Relaxed structures from a DFT study of these cases:
- an O vacancy with added 2 H near the interface of orthorhombic Hf0.5Zr0.5O2(100) on amorphous SiO2
- an O vacancy near the interface of orthorhombic Hf0.5Zr0.5O2(100) on amorphous SiO2

They can include metastable forms and reference structures, such as a clean host or a free molecule. Learned potentials proposed many of the starting structures, and made any amorphous part.

A periodic cell (H2Hf25O173Si37Zr25), relaxed in r2SCAN:
262
Lattice="11.3069 0 0 0.0483 11.343 0 0 0 25.8547" pbc="T T T"
O 11.203 10.242 0.018
O 6.756 1.031 0.141
O 2.87 5.986 0.127
O 4.936 7.637 0.206
O 7.267 8.808 0.231
O 9.328 1.851 0.265
O 0.353 6.755 0.286
O 4.879 4.079 0.381
O 2.463 10.904 0.359
Zr 2.439 1.815 0.938
Zr 9.135 4.088 0.929
Hf 1.101 4.957 0.949
Hf 3.566 9.286 1.069
Zr 11.315 8.575 1.168
Hf 5.925 2.746 1.339
Zr 4.652 5.814 1.257
Zr 6.858 10.661 1.264
Hf 10.489 0.579 1.421
Hf 8.242 7.366 1.379
O 8.824 10.704 1.721
O 4.272 1.553 1.756
O 10.944 3.648 1.806
O 6.607 6.157 1.82
O 1.878 8.412 1.873
O 0.97 1.047 2.442
O 7.714 3.28 2.399
O 2.054 3.37 2.441
O 5.349 10.047 2.402
O 9.937 7.889 2.536
O 3.23 5.546 2.633
O 8.919 5.576 2.551
O 4.181 7.884 2.645
O 6.505 0.985 2.725
O 11.065 10.201 2.674
O 0.731 6.089 2.899
O 7.51 8.641 2.94
O 5.314 3.982 2.982
O 3.043 10.678 3.004
O 9.818 1.585 3.083
Zr 4.63 0.47 3.61
Zr 0.297 2.809 3.606
Zr 7.087 5.075 3.622
Zr 2.453 7.296 3.61
Zr 9.3 9.657 3.705
Hf 7.98 1.78 3.994
Hf 3.462 4.04 3.998
Hf 10.34 6.263 3.989
Hf 5.677 8.556 3.952
Hf 1.29 10.845 3.972
O 5.847 6.496 4.431
O 3.54 1.946 4.45
O 10.374 4.206 4.473
O 1.283 8.761 4.486
O 8.125 11.064 4.507
O 0.55 1.241 5.019
O 7.327 3.515 5.017
O 9.614 8.049 5.028
O 5.097 10.308 5.04
O 2.795 5.775 5.1
O 1.73 3.512 5.23
O 8.508 5.78 5.175
O 6.22 1.256 5.322
O 3.975 8.055 5.254
O 10.749 10.336 5.26
O 7.006 8.781 5.634
O 9.214 1.969 5.704
O 4.717 4.209 5.696
O 0.238 6.486 5.685
O 2.521 11.045 5.704
Zr 2.366 1.763 6.295
Zr 9.153 4.032 6.263
Zr 4.615 6.308 6.26
Zr 0.116 8.596 6.268
Zr 6.901 10.854 6.275
Hf 8.18 7.383 6.54
Hf 10.41 0.594 6.595
Hf 5.887 2.836 6.648
Hf 1.417 5.096 6.638
Hf 3.7 9.661 6.623
O 6.471 6.193 7.05
O 11.014 3.947 7.1
O 1.972 8.55 7.131
O 4.187 1.68 7.213
O 8.714 10.79 7.175
O 0.887 1.079 7.583
O 7.655 3.399 7.641
O 9.94 7.912 7.609
O 3.196 5.632 7.689
O 5.476 10.192 7.705
O 8.839 5.655 7.791
O 4.329 7.947 7.843
O 11.067 10.185 7.841
O 6.57 1.118 7.98
O 2.038 3.384 7.977
O 7.558 8.479 8.239
O 9.815 1.761 8.303
O 0.817 6.272 8.309
O 5.266 3.946 8.397
O 3.131 10.786 8.39
Zr 0.167 2.882 8.935
Zr 7.008 5.198 8.854
Zr 2.552 7.4 8.862
Zr 9.214 9.689 8.911
Zr 4.833 0.595 9.029
Hf 10.277 6.375 9.141
Hf 1.256 10.834 9.125
Hf 5.77 8.646 9.241
Hf 8.007 1.906 9.322
Hf 3.5 4.027 9.359
O 10.371 4.378 9.705
O 5.747 6.579 9.675
O 1.34 8.786 9.696
O 3.626 1.992 9.976
O 8.506 11.309 9.98
O 0.653 1.22 10.1
O 7.332 3.671 10.235
O 9.725 8.109 10.206
O 2.796 5.804 10.3
O 8.42 6.009 10.369
O 5.129 10.334 10.376
O 10.823 10.335 10.389
O 3.941 8.143 10.507
O 6.327 1.318 10.648
O 1.675 3.55 10.7
O 7.331 9.079 10.658
O 9.379 2.254 10.948
O 0.136 6.57 10.986
O 4.796 4.344 11.147
O 2.397 10.978 11.093
Zr 2.232 1.648 11.493
Zr 9.036 4.303 11.521
Zr 4.524 6.35 11.498
Zr 0.213 8.665 11.468
Hf 10.076 0.476 11.583
Hf 8.314 7.593 11.714
Zr 6.867 10.862 11.786
Hf 1.291 5.283 11.886
Hf 3.551 9.558 12.006
Hf 6.303 3.155 12.093
O 6.404 6.824 12.145
O 1.939 8.453 12.337
O 10.868 4.08 12.524
O 8.469 0.068 12.618
O 0.335 1.534 12.613
O 9.867 8.176 12.894
O 8.545 5.793 13.009
O 3.084 5.872 12.953
O 10.934 10.355 12.963
O 3.421 1.347 13.106
O 7.181 8.978 13.144
O 5.049 10.68 13.051
O 4.57 8.068 13.157
O 6.116 1.542 13.302
Si 0.211 2.918 13.416
O 1.779 3.453 13.444
Si 6.126 7.822 13.471
O 6.445 4.366 13.731
O 0.789 6.117 13.701
Si 4.783 0.788 13.792
Si 10.267 9.313 14.012
H 4.22 3.624 14.056
Si 7.48 5.486 14.241
Si 2.237 6.291 14.346
O 2.554 10.131 14.273
H 2.244 11.041 14.382
Si 2.905 3.652 14.667
O 6.62 6.854 14.673
O 10.86 2.676 14.825
O 0.232 8.767 14.853
O 2.582 7.652 15.14
O 9.112 9.597 15.115
Si 1.768 9.03 15.241
O 4.646 0.818 15.435
O 2.608 5.075 15.369
O 8.379 5.18 15.562
O 2.657 2.436 15.707
O 0.293 0.325 15.953
Si 10.932 1.786 16.165
Si 3.994 1.906 16.465
O 9.476 7.415 16.519
O 9.398 1.542 16.592
O 4.904 3.259 16.622
Si 9.119 8.991 16.638
Si 9.265 5.83 16.748
O 1.683 9.618 16.757
O 10.642 4.993 16.95
Si 0.434 10.571 17.177
O 0.413 2.66 17.268
O 7.394 3.075 17.293
O 7.692 9.185 17.43
O 10.335 9.776 17.396
Si 8.59 2.165 17.843
Si 5.971 3.634 17.782
O 3.66 1.381 17.962
Si 10.951 3.841 18.066
O 6.062 5.205 18.179
O 8.611 5.616 18.2
O 0.685 0.087 18.511
O 7.993 0.93 18.676
O 9.625 3.101 18.679
Si 7 8.939 18.907
O 5.537 2.793 19.092
Si 7.292 5.842 19.065
O 5.386 9.077 19.183
O 0.548 4.389 19.26
O 7.255 7.416 19.337
Si 4.262 1.856 19.411
O 1.222 6.927 19.657
O 7.714 9.971 19.923
Si 8.364 0.076 19.991
O 0.525 9.412 20.014
Si 0.236 10.986 19.99
O 9.985 11.247 20.142
O 4.781 0.563 20.198
Si 1.088 5.452 20.32
O 3.271 2.644 20.434
O 3.03 8.731 20.421
O 7.421 5.069 20.468
Si 1.487 8.257 20.549
Si 4.634 8.791 20.616
O 2.554 5.077 20.855
O 0.929 0.457 21.147
O 7.88 0.922 21.249
O 5.011 4.422 21.211
O 5.16 7.436 21.336
Si 3.509 3.93 21.43
O 0.133 5.534 21.628
Si 6.515 4.622 21.727
O 5.014 9.916 21.722
Si 4.677 0.149 21.766
O 0.98 7.968 22.064
O 3.224 0.425 22.341
O 7.106 3.248 22.304
Si 7.182 1.655 22.468
Si 1.658 0.658 22.56
O 5.719 0.998 22.661
Si 0.412 6.627 22.801
O 6.462 5.775 22.862
Si 5.436 7.032 22.887
O 3.317 3.71 23.027
O 1.366 2.134 23.152
O 4.057 6.694 23.635
O 10.368 6.749 23.666
O 6.152 8.232 23.726
O 1.222 10.905 23.66
O 8.114 1.396 23.767
O 1.594 6.228 23.812
Si 2.487 2.847 24.128
Si 2.796 6.946 24.651
O 3.307 1.721 24.929
O 2.632 8.47 25.162
Si 5.877 8.667 25.241
Si 7.949 1.876 25.276
Si 10.192 6.417 25.256
Si 1.154 11.075 25.25
O 1.871 3.564 25.493
O 10.7 4.773 25.507
O 7.45 3.377 25.627
O 5.212 10.092 25.635
O 0.606 1.201 25.771
O 8.648 5.867 25.795
O 9.692 7.963 25.846

A periodic cell (H2Hf25O173Si37Zr25, charge +4), relaxed in r2SCAN:
262
Lattice="11.3069 0 0 0.0483 11.343 0 0 0 25.8547" pbc="T T T"
O 11.123 10.277 0.014
O 2.846 5.994 0.075
O 6.673 1.083 0.192
O 0.321 6.767 0.245
O 4.932 7.65 0.189
O 7.242 8.84 0.235
O 9.254 1.902 0.314
O 2.394 10.887 0.324
O 4.81 4.082 0.412
Zr 2.393 1.82 0.912
Zr 9.088 4.117 0.918
Hf 1.073 4.967 0.871
Hf 3.511 9.247 0.916
Zr 11.248 8.587 1.12
Zr 4.601 5.838 1.219
Zr 6.778 10.68 1.233
Hf 8.195 7.38 1.338
Hf 10.428 0.602 1.401
Hf 5.875 2.77 1.365
O 8.75 10.737 1.734
O 4.212 1.586 1.781
O 10.895 3.707 1.821
O 6.555 6.177 1.832
O 1.829 8.432 1.814
O 0.886 1.088 2.448
O 7.659 3.322 2.445
O 2.005 3.391 2.448
O 5.278 10.087 2.381
O 9.864 7.927 2.508
O 3.159 5.58 2.595
O 8.864 5.607 2.568
O 4.127 7.916 2.634
O 11.008 10.22 2.658
O 6.445 1.024 2.771
O 0.665 6.157 2.91
O 5.258 4.021 3.027
O 7.444 8.657 2.954
O 2.962 10.745 3.034
O 9.757 1.614 3.112
Zr 2.368 7.33 3.531
Zr 4.542 0.495 3.575
Zr 0.224 2.853 3.57
Zr 7.028 5.113 3.604
Zr 9.217 9.709 3.645
Hf 5.605 8.593 3.912
Hf 1.212 10.893 3.938
Hf 7.918 1.82 3.997
Hf 3.395 4.078 3.954
Hf 10.266 6.318 3.958
O 3.482 1.994 4.474
O 10.31 4.266 4.511
O 5.787 6.525 4.468
O 1.222 8.802 4.473
O 8.065 11.102 4.52
O 0.491 1.289 5.039
O 9.551 8.108 5.027
O 5.039 10.34 5.019
O 7.272 3.573 5.075
O 2.736 5.819 5.073
O 1.648 3.564 5.221
O 8.425 5.857 5.218
O 3.952 8.083 5.316
O 10.671 10.404 5.25
O 6.191 1.307 5.41
O 4.662 4.262 5.743
O 0.145 6.543 5.705
O 6.944 8.821 5.667
O 2.446 11.086 5.728
O 9.152 2.044 5.764
Zr 2.301 1.806 6.227
Zr 9.092 4.105 6.243
Zr 4.571 6.311 6.213
Zr 0.038 8.664 6.195
Zr 6.848 10.862 6.245
Hf 8.123 7.461 6.542
Hf 10.358 0.654 6.558
Hf 1.334 5.153 6.56
Hf 3.637 9.688 6.586
Hf 5.869 2.893 6.66
O 1.893 8.55 7.085
O 4.106 1.829 7.207
O 10.934 3.994 7.158
O 6.398 6.318 7.16
O 8.657 10.891 7.173
O 0.795 1.197 7.634
O 9.866 8.02 7.633
O 7.618 3.494 7.747
O 3.103 5.693 7.665
O 5.377 10.273 7.654
O 8.795 5.744 7.846
O 11.024 10.27 7.836
O 1.99 3.439 7.932
O 6.444 1.278 8.117
O 4.192 8.085 8.077
O 0.721 6.29 8.328
O 9.753 1.796 8.435
O 7.493 8.605 8.367
O 3.01 10.882 8.36
O 5.256 4.072 8.521
Zr 2.349 7.477 8.776
Zr 4.639 0.65 8.904
Zr 0.154 2.947 8.896
Zr 6.969 5.302 8.856
Zr 9.202 9.808 8.876
Hf 1.159 10.976 9.131
Hf 3.395 4.123 9.222
Hf 10.184 6.548 9.151
Hf 7.969 1.922 9.339
Hf 5.712 8.781 9.324
O 1.234 8.904 9.65
O 10.434 4.502 9.842
O 5.679 6.642 9.814
O 8.147 11.274 9.872
O 3.618 2.097 10.01
O 0.619 1.367 10.22
O 2.866 5.926 10.286
O 9.652 8.24 10.259
O 5.252 10.58 10.263
O 7.37 3.776 10.412
O 8.442 6.059 10.421
O 10.681 10.566 10.43
O 1.667 3.68 10.582
O 6.344 1.496 11.018
O 0.129 6.68 11.034
O 7.102 8.938 11.014
O 9.309 2.318 11.116
O 4.242 8.414 11.107
O 2.245 11.02 11.055
Zr 9.187 4.366 11.439
Zr 0.155 8.846 11.444
Zr 2.264 1.7 11.523
O 4.671 4.286 11.473
Zr 4.553 6.502 11.502
Hf 1.302 5.315 11.693
Zr 6.931 10.867 11.666
Hf 10.264 0.642 11.831
Hf 8.307 7.583 11.918
Hf 6.233 3.17 11.987
O 6.431 6.318 12.31
O 1.865 8.571 12.281
Hf 3.337 9.868 12.325
H 3.716 3.819 12.451
O 8.533 0.056 12.561
O 10.966 4.237 12.591
O 0.559 1.861 12.77
O 2.715 6.098 12.925
O 9.934 8.356 12.89
O 3.42 0.721 12.999
O 2.984 3.335 12.998
O 8.923 5.846 13.001
O 11.073 10.503 13.05
O 5.478 10.676 13.2
O 7.755 3.724 13.269
O 5.622 1.993 13.74
Si 0.066 3.108 13.706
O 7.307 8.19 13.671
Si 6.336 6.962 13.845
O 4.713 7.158 13.93
Si 4.7 0.551 13.986
Si 10.438 9.391 14.084
Si 8.188 5.026 14.218
O 2.967 9.747 14.299
Si 3.307 6.448 14.427
O 1.132 4.008 14.526
H 6.025 2.305 14.572
Si 2.701 3.682 14.618
O 10.355 2.377 14.69
O 6.84 5.755 14.795
O 0.426 8.726 14.764
O 3.557 4.974 15.059
O 9.269 9.661 15.147
Si 1.958 8.948 15.274
O 2.515 7.403 15.398
O 2.862 2.397 15.524
O 9.179 4.886 15.454
O 4.592 0.563 15.595
O 0.226 0.263 15.903
Si 10.759 1.666 16.131
O 9.537 7.373 16.397
Si 4.025 1.819 16.5
O 5.12 3.03 16.52
Si 9.218 8.959 16.642
O 1.793 9.646 16.724
O 9.352 1.342 16.813
Si 9.551 5.807 16.784
O 0.351 2.698 17
Si 0.508 10.547 17.152
O 10.951 5.187 17.274
O 7.498 3.048 17.398
O 7.777 9.145 17.385
O 10.469 9.657 17.407
Si 6.022 3.535 17.799
O 3.513 1.479 17.975
Si 8.663 2.145 18.038
O 8.551 5.52 17.977
Si 11.139 3.791 18.102
O 6.033 5.123 18.124
O 0.735 0.112 18.455
O 9.786 3.11 18.708
Si 7.07 8.88 18.867
O 8.004 1.04 18.981
Si 7.307 5.773 18.953
O 5.488 2.716 19.071
O 5.46 9.013 19.15
O 7.329 7.341 19.225
O 0.846 4.143 19.292
Si 4.181 1.839 19.441
O 1.275 6.81 19.596
O 0.702 9.37 19.877
O 7.801 9.887 19.883
Si 0.344 10.929 19.934
O 4.638 0.481 20.145
O 10.085 11.129 20.095
Si 8.51 11.31 20.102
Si 1.208 5.348 20.308
O 7.472 5 20.352
O 3.119 8.58 20.41
O 3.263 2.635 20.509
Si 1.557 8.159 20.469
Si 4.716 8.717 20.59
O 2.672 5.115 20.929
O 1.025 0.408 21.095
O 5.104 4.317 21.222
O 5.285 7.377 21.311
O 8.051 0.608 21.494
Si 3.584 3.922 21.479
O 0.181 5.438 21.569
Si 4.672 0.09 21.727
Si 6.629 4.541 21.656
O 5.079 9.87 21.679
O 0.959 7.909 21.965
O 7.277 3.151 22.146
O 3.256 0.309 22.422
Si 1.691 0.613 22.535
O 5.718 1.026 22.531
Si 7.235 1.573 22.451
Si 0.412 6.572 22.717
O 6.566 5.687 22.812
Si 5.53 6.942 22.852
O 1.423 2.104 23.119
O 3.381 3.712 23.079
O 4.13 6.627 23.605
O 10.375 6.702 23.609
O 1.15 10.909 23.64
O 1.602 6.204 23.745
O 6.22 8.146 23.724
O 8.043 1.395 23.844
Si 2.505 2.834 24.11
Si 2.823 6.901 24.549
O 3.299 1.721 24.966
O 2.664 8.437 25.067
Si 10.164 6.419 25.199
Si 5.884 8.658 25.192
Si 1.077 11.096 25.218
Si 7.872 1.918 25.314
O 1.838 3.557 25.47
O 10.655 4.772 25.493
O 5.199 10.085 25.572
O 7.379 3.419 25.673
O 0.55 1.22 25.771
O 8.613 5.882 25.784
O 9.654 7.965 25.796

A periodic cell (H2Hf25O173Si37Zr25, charge +4), relaxed in r2SCAN:
262
Lattice="11.3069 0 0 0.0483 11.343 0 0 0 25.8547" pbc="T T T"
O 11.106 10.275 0.002
O 2.829 5.996 0.068
O 6.657 1.079 0.194
O 0.299 6.76 0.238
O 4.914 7.654 0.186
O 7.223 8.84 0.23
O 9.236 1.899 0.309
O 2.375 10.887 0.32
O 4.793 4.078 0.412
Zr 2.376 1.816 0.902
Zr 9.071 4.11 0.902
Hf 1.058 4.96 0.853
Hf 3.491 9.248 0.914
Zr 11.229 8.583 1.104
Zr 4.581 5.838 1.208
Zr 6.758 10.674 1.229
Hf 8.175 7.374 1.323
Hf 10.41 0.596 1.389
Hf 5.854 2.761 1.36
O 8.731 10.732 1.726
O 4.192 1.578 1.78
O 10.88 3.7 1.805
O 6.535 6.173 1.826
O 1.807 8.424 1.807
O 0.864 1.081 2.44
O 7.64 3.312 2.436
O 1.99 3.38 2.442
O 5.255 10.074 2.372
O 9.845 7.92 2.494
O 3.14 5.568 2.581
O 8.844 5.598 2.553
O 4.104 7.904 2.631
O 10.989 10.21 2.646
O 6.42 1.014 2.778
O 0.643 6.147 2.903
O 7.425 8.65 2.945
O 5.241 4.008 3.03
O 2.938 10.734 3.015
O 9.735 1.607 3.104
Zr 2.343 7.317 3.522
Zr 4.512 0.479 3.566
Zr 0.199 2.849 3.556
Zr 7.012 5.099 3.591
Zr 9.198 9.698 3.63
Hf 3.377 4.069 3.942
Hf 10.24 6.311 3.941
Hf 5.585 8.58 3.9
Hf 1.188 10.884 3.926
Hf 7.901 1.809 3.991
O 3.477 1.988 4.479
O 10.284 4.262 4.499
O 5.767 6.507 4.462
O 1.208 8.796 4.466
O 8.048 11.089 4.511
O 0.469 1.279 5.026
O 9.528 8.101 5.017
O 5.025 10.326 5.002
O 7.246 3.558 5.063
O 2.722 5.804 5.056
O 1.621 3.552 5.186
O 8.399 5.849 5.208
O 10.653 10.397 5.239
O 3.942 8.069 5.318
O 6.181 1.292 5.439
O 0.122 6.545 5.684
O 6.922 8.797 5.657
O 2.439 11.08 5.708
O 9.127 2.037 5.757
O 4.65 4.252 5.773
Zr 2.265 1.795 6.206
Zr 9.053 4.098 6.238
Zr 4.576 6.297 6.204
Zr 11.322 8.661 6.185
Zr 6.843 10.824 6.236
Hf 1.291 5.143 6.515
Hf 8.11 7.444 6.543
Hf 10.327 0.641 6.551
Hf 3.621 9.676 6.574
Hf 5.859 2.866 6.665
O 10.89 3.992 7.13
O 1.877 8.534 7.073
O 4.063 1.896 7.237
O 6.379 6.303 7.179
O 8.641 10.882 7.17
O 0.762 1.173 7.617
O 3.071 5.67 7.633
O 9.859 8.002 7.621
O 5.354 10.278 7.631
O 7.564 3.511 7.748
O 1.902 3.41 7.849
O 8.784 5.743 7.842
O 11.006 10.255 7.834
O 4.174 8.091 8.103
O 6.402 1.303 8.162
O 0.717 6.261 8.309
O 7.488 8.62 8.345
O 2.989 10.887 8.328
O 9.716 1.797 8.424
O 5.22 4.109 8.731
Zr 2.329 7.462 8.759
Zr 4.592 0.654 8.896
Zr 0.079 2.926 8.879
Zr 6.988 5.305 8.905
Zr 9.198 9.805 8.89
Hf 3.263 4.11 9.109
Hf 10.187 6.541 9.139
Hf 1.145 10.967 9.125
Hf 5.726 8.809 9.314
Hf 7.934 1.928 9.386
O 1.244 8.893 9.639
O 10.404 4.5 9.799
O 5.713 6.693 9.836
O 8.188 11.27 9.883
O 3.626 2.124 10.029
O 0.628 1.365 10.2
O 5.317 10.626 10.225
O 2.949 5.901 10.288
O 9.681 8.23 10.252
O 7.409 3.779 10.444
O 8.449 6.081 10.419
O 10.704 10.556 10.44
O 1.657 3.711 10.526
H 5.155 4.037 10.555
O 0.187 6.654 11.019
O 7.133 8.944 10.99
O 2.278 11.013 11.022
O 6.511 1.484 11.068
O 9.35 2.322 11.126
O 4.319 8.489 11.189
Zr 9.211 4.385 11.432
Zr 0.175 8.832 11.447
Zr 2.259 1.673 11.514
O 4.932 4.228 11.505
Zr 4.585 6.598 11.512
Hf 1.368 5.311 11.716
Zr 6.932 10.846 11.703
Hf 10.264 0.632 11.84
Hf 8.319 7.597 11.922
Hf 6.445 3.007 12.266
O 6.44 6.356 12.34
O 1.881 8.563 12.273
Hf 3.325 9.906 12.411
H 3.784 3.685 12.501
O 8.543 0.051 12.586
O 11.008 4.256 12.57
O 0.562 1.873 12.747
O 2.96 3.379 12.949
O 2.825 6.124 12.913
O 9.946 8.376 12.881
O 8.966 5.881 12.99
O 3.286 0.68 13.066
O 11.103 10.507 13.064
O 5.415 10.734 13.166
O 8.003 3.697 13.349
O 5.431 2.062 13.599
Si 0.091 3.123 13.69
O 7.341 8.216 13.682
Si 6.386 6.974 13.885
Si 4.678 0.662 13.959
O 4.774 7.187 14.042
Si 10.45 9.396 14.09
Si 8.312 5.059 14.253
O 2.957 9.68 14.35
O 1.172 4.029 14.492
Si 3.363 6.451 14.452
Si 2.736 3.684 14.615
O 10.398 2.397 14.69
O 6.934 5.753 14.796
O 0.417 8.692 14.77
O 3.607 4.963 15.042
O 9.282 9.671 15.151
Si 1.938 8.895 15.315
O 2.494 7.346 15.418
O 2.881 2.402 15.514
O 9.311 4.96 15.478
O 4.612 0.592 15.576
O 0.262 0.286 15.914
Si 10.793 1.691 16.134
Si 4.072 1.844 16.488
O 9.583 7.417 16.459
O 5.089 3.104 16.575
Si 9.223 8.998 16.66
O 9.378 1.375 16.801
Si 9.613 5.854 16.841
O 1.762 9.606 16.755
O 0.376 2.733 17
Si 0.516 10.568 17.164
O 7.512 3.079 17.41
O 11 5.23 17.357
O 7.773 9.163 17.388
O 10.451 9.725 17.427
Si 6.033 3.555 17.822
O 3.547 1.479 17.963
Si 8.677 2.166 18.027
O 8.572 5.537 17.99
Si 11.167 3.799 18.128
O 6.053 5.141 18.17
O 0.759 0.127 18.467
O 9.806 3.118 18.713
Si 7.076 8.893 18.873
O 8.03 1.045 18.958
Si 7.335 5.79 18.978
O 5.528 2.71 19.096
O 7.361 7.361 19.243
O 5.464 9.007 19.151
O 0.877 4.114 19.326
Si 4.206 1.84 19.428
O 1.286 6.799 19.602
O 0.703 9.366 19.872
O 7.796 9.91 19.886
Si 0.353 10.928 19.936
O 4.636 0.474 20.139
O 10.096 11.128 20.101
Si 8.523 11.327 20.091
Si 1.223 5.34 20.321
O 7.507 5.025 20.383
O 3.119 8.579 20.41
O 3.289 2.64 20.503
Si 1.558 8.155 20.466
Si 4.717 8.715 20.588
O 2.683 5.119 20.957
O 1.037 0.404 21.096
O 5.12 4.336 21.221
O 5.282 7.373 21.31
O 8.066 0.643 21.476
Si 3.605 3.921 21.477
O 0.179 5.435 21.569
Si 4.675 0.088 21.719
Si 6.642 4.555 21.669
O 5.078 9.867 21.679
O 0.955 7.91 21.962
O 7.279 3.165 22.172
O 3.266 0.31 22.429
Si 7.238 1.581 22.444
Si 1.701 0.612 22.533
O 5.725 1.025 22.519
Si 0.402 6.573 22.71
O 6.562 5.696 22.831
Si 5.52 6.944 22.851
O 1.431 2.103 23.116
O 3.406 3.7 23.079
O 4.117 6.633 23.603
O 10.361 6.703 23.599
O 1.148 10.908 23.634
O 1.586 6.203 23.746
O 6.203 8.154 23.72
O 8.033 1.379 23.844
Si 2.515 2.832 24.103
Si 2.808 6.905 24.541
O 3.299 1.719 24.97
O 2.644 8.439 25.064
Si 10.146 6.414 25.184
Si 5.863 8.662 25.187
Si 1.061 11.095 25.209
Si 7.854 1.91 25.308
O 1.833 3.554 25.459
O 10.637 4.766 25.478
O 5.179 10.089 25.57
O 7.36 3.412 25.665
O 0.532 1.219 25.762
O 8.595 5.877 25.772
O 9.634 7.96 25.783
